[r2SCAN molecular dynamics] rearranged form of bare β-Ga2O3(010), then modified (O replaced by 2 Cl: 0.7 per nm²), recoil ejection of Cl from the surface, kick along the outward normal to the Cl atom, which has 2 Cl-Ga bonds to the surface and is outermost, 1.37 nm² cell at 0 K, one trajectory after a recoil of 5.854 eV: rise of the Cl (at 9.45 fs) = 0.52 Å, rise of the Cl (at 20.18 fs) = 1.05 Å, rise of the Cl (at 32.43 fs) = 1.58 Å, rise of the Cl (at 44.01 fs) = 2.02 Å, rise of the Cl (at 59.67 fs) = 2.54 Å, rise of the Cl (at 77.21 fs) = 3.04 Å